wurtzite AlN doped with 33.3% La on the cation sites, (0001) film at 0% biaxial strain, one quasi-random Al32La16N48 cell
functional: LDA
remark: not checked against measurements
static permittivity perpendicular to c (at fixed strain): 16.89
static permittivity along c (at fixed strain): 18.40

wurtzite GaN doped with 8.33% Sc on the cation sites, (0001) film at +1% biaxial strain, one quasi-random Ga44Sc4N48 cell
functional: PBEsol
remark: not checked against measurements
static permittivity perpendicular to c (at fixed strain): 10.71
static permittivity along c (at fixed strain): 12.01

wurtzite AlN with Sc on 33.3% of the cation sites, with the dopants filling whole columns along c, stress-free, Al32Sc16N48 cell
functional: LDA
static permittivity perpendicular to c (at fixed strain): 9.83
static permittivity along c (at fixed strain): 13.23

wurtzite AlN doped with 16.7% Lu on the cation sites, stress-free, one quasi-random Al40Lu8N48 cell
functional: HSE06
static permittivity perpendicular to c (at fixed strain): 8.52
static permittivity along c (at fixed strain): 10.73

wurtzite AlN doped with 33.3% In on the cation sites, (0001) film at -3% biaxial strain, one quasi-random Al32In16N48 cell
functional: LDA
remark: not checked against measurements
static permittivity perpendicular to c (at fixed strain): 8.95
static permittivity along c (at fixed strain): 10.20

GaN (wurtzite), Be content 16.7% and Zr content 16.7% of cation sites, stress-free, one quasi-random Ga32Be8Zr8N48 cell
functional: r2SCAN
remark: not checked against measurements
static permittivity perpendicular to c (at fixed strain): 11.75
static permittivity along c (at fixed strain): 16.15

AlN (wurtzite), Ca content 16.7% and Ti content 16.7% of cation sites, (0001) film at +3% biaxial strain, one quasi-random Al32Ca8Ti8N48 cell
functional: r2SCAN
remark: not checked against measurements
static permittivity perpendicular to c (at fixed strain): 10.94
static permittivity along c (at fixed strain): 13.37

La-doped wurtzite AlN (16.7% of cations replaced), dopants in full columns along [0001], stress-free, Al40La8N48 cell
functional: LDA
static permittivity perpendicular to c (at fixed strain): 12.04
static permittivity along c (at fixed strain): 12.54

wurtzite AlN doped with 27.1% Sc on the cation sites, (0001) film at +1% biaxial strain, one quasi-random Al35Sc13N48 cell
functional: LDA
remark: not checked against measurements
static permittivity perpendicular to c (at fixed strain): 9.61
static permittivity along c (at fixed strain): 13.53

wurtzite Al0.67Sc0.33N doped with 16.7% B on the cation sites, (0001) film at -3% biaxial strain, one quasi-random Al24Sc16B8N48 cell
functional: LDA
remark: not checked against measurements
static permittivity perpendicular to c (at fixed strain): 11.75
static permittivity along c (at fixed strain): 15.80

wurtzite Zn0.67Mg0.33O with Hf on 4.17% of the cation sites and compensating vacancies on 4.17% of the cation sites, stress-free, one quasi-random Zn28Mg16Hf2O48 cell
functional: LDA
remark: not checked against measurements
static permittivity perpendicular to c (at fixed strain): 7.49
static permittivity along c (at fixed strain): 11.41

Al0.75Sc0.25N (wurtzite), Mg content 2.08% and Zr content 2.08% of cation sites, stress-free, one quasi-random Al34Sc12ZrMgN48 cell
functional: r2SCAN
static permittivity perpendicular to c (at fixed strain): 9.28
static permittivity along c (at fixed strain): 12.34

GaN (wurtzite), Zn content 8.33% and Hf content 8.33% of cation sites, stress-free, one quasi-random Ga40Zn4Hf4N48 cell
functional: LDA
remark: not checked against measurements
static permittivity perpendicular to c (at fixed strain): 10.36
static permittivity along c (at fixed strain): 12.65

Zr-doped wurtzite AlN with Zr on 6.25% of cation sites and charge-compensating vacancies on 2.08% of cation sites, (0001) film at +1% biaxial strain, one quasi-random Al44Zr3N48 cell
functional: PBEsol
remark: not checked against measurements
static permittivity perpendicular to c (at fixed strain): 9.04
static permittivity along c (at fixed strain): 12.78

AlN (wurtzite), Li content 16.7% and Ta content 16.7% of cation sites, stress-free, one quasi-random Al32Li8Ta8N48 cell
functional: r2SCAN+rVV10
static permittivity perpendicular to c (at fixed strain): 10.29
static permittivity along c (at fixed strain): 21.54

O-doped wurtzite AlN with O on 6.25% of anion sites and charge-compensating vacancies on 2.08% of cation sites, (0001) film at -2% biaxial strain, Al47N45O3 cell
functional: LDA
remark: not checked against measurements
static permittivity perpendicular to c (at fixed strain): 7.61
static permittivity along c (at fixed strain): 9.15

AlN (wurtzite), Zn content 16.7% and Hf content 16.7% of cation sites, (0001) film at -3% biaxial strain, one quasi-random Al32Zn8Hf8N48 cell
functional: r2SCAN+rVV10
remark: not checked against measurements
static permittivity perpendicular to c (at fixed strain): 9.27
static permittivity along c (at fixed strain): 11.52

Sc-doped wurtzite ZnO with Sc on 4.17% of cation sites and charge-compensating vacancies on 2.08% of cation sites, stress-free, one quasi-random Zn45Sc2O48 cell
functional: r2SCAN
remark: not checked against measurements
static permittivity perpendicular to c (at fixed strain): 8.80
static permittivity along c (at fixed strain): 11.01

wurtzite AlN with Be on 18.8% of the cation sites and compensating vacancies on 6.25% of the N sites, stress-free, one quasi-random Al39Be9N45 cell
functional: r2SCAN
static permittivity perpendicular to c (at fixed strain): 7.73
static permittivity along c (at fixed strain): 9.10

Hf-doped wurtzite Al0.67Sc0.33N with Hf on 6.25% of cation sites and charge-compensating vacancies on 2.08% of cation sites, stress-free, one quasi-random Al28Sc16Hf3N48 cell
functional: r2SCAN
static permittivity perpendicular to c (at fixed strain): 9.81
static permittivity along c (at fixed strain): 14.22

wurtzite AlN doped with 50% Y on the cation sites, stress-free, one quasi-random Al24Y24N48 cell
functional: LDA
static permittivity perpendicular to c (at fixed strain): 11.79
static permittivity along c (at fixed strain): 16.95

wurtzite AlN with Sr on 4.17% of the cation sites and Ti on 4.17% of the cation sites, stress-free, one quasi-random Al44Sr2Ti2N48 cell
functional: r2SCAN+rVV10
static permittivity perpendicular to c (at fixed strain): 8.49
static permittivity along c (at fixed strain): 10.78

wurtzite AlN with Sc on 41.7% of the cation sites, (0001) film at 0% biaxial strain, one quasi-random Al28Sc20N48 cell
functional: r2SCAN+rVV10
remark: not checked against measurements
static permittivity perpendicular to c (at fixed strain): 9.77
static permittivity along c (at fixed strain): 14.07

wurtzite GaN doped with 16.7% Sc on the cation sites, (0001) film at +1% biaxial strain, one quasi-random Ga40Sc8N48 cell
functional: PBEsol
remark: not checked against measurements
static permittivity perpendicular to c (at fixed strain): 10.97
static permittivity along c (at fixed strain): 12.78

AlN (wurtzite), Mg content 25% and Ta content 12.5% of cation sites, (0001) film at -1% biaxial strain, one quasi-random Al30Mg12Ta6N48 cell
functional: r2SCAN+rVV10
remark: not checked against measurements
static permittivity perpendicular to c (at fixed strain): 8.74
static permittivity along c (at fixed strain): 10.83

wurtzite Al0.75Sc0.25N doped with 8.33% Ga on the cation sites, (0001) film at +3% biaxial strain, one quasi-random Al32Sc12Ga4N48 cell
functional: r2SCAN+rVV10
remark: not checked against measurements
static permittivity perpendicular to c (at fixed strain): 9.74
static permittivity along c (at fixed strain): 14.16

Al0.75Sc0.25N (wurtzite), Zn content 2.08% and Hf content 2.08% of cation sites, stress-free, one quasi-random Al34Sc12HfZnN48 cell
functional: r2SCAN+rVV10
static permittivity perpendicular to c (at fixed strain): 9.24
static permittivity along c (at fixed strain): 12.24

wurtzite GaN doped with 50% Sc on the cation sites, stress-free, one quasi-random Ga24Sc24N48 cell
functional: r2SCAN+rVV10
remark: not checked against measurements
static permittivity perpendicular to c (at fixed strain): 11.09
static permittivity along c (at fixed strain): 15.60

wurtzite BeO doped with 8.33% Zn on the cation sites, stress-free, one quasi-random Be44Zn4O48 cell
functional: LDA
remark: not checked against measurements
static permittivity perpendicular to c (at fixed strain): 6.95
static permittivity along c (at fixed strain): 7.72
optical permittivity perpendicular to c: 3.20
optical permittivity along c: 3.27

wurtzite Al0.75Sc0.25N doped with 8.33% Y on the cation sites, stress-free, one quasi-random Al32Sc12Y4N48 cell
functional: HSE06
static permittivity perpendicular to c (at fixed strain): 9.50
static permittivity along c (at fixed strain): 13.17

wurtzite Al0.67Sc0.33N doped with 16.7% Y on the cation sites, stress-free, one quasi-random Al24Sc16Y8N48 cell
functional: r2SCAN
static permittivity perpendicular to c (at fixed strain): 10.68
static permittivity along c (at fixed strain): 15.66

Hf-doped wurtzite Al0.75Sc0.25N with Hf on 6.25% of cation sites and charge-compensating vacancies on 2.08% of cation sites, (0001) film at -3% biaxial strain, one quasi-random Al32Sc12Hf3N48 cell
functional: PBEsol
remark: not checked against measurements
static permittivity perpendicular to c (at fixed strain): 9.85
static permittivity along c (at fixed strain): 13.88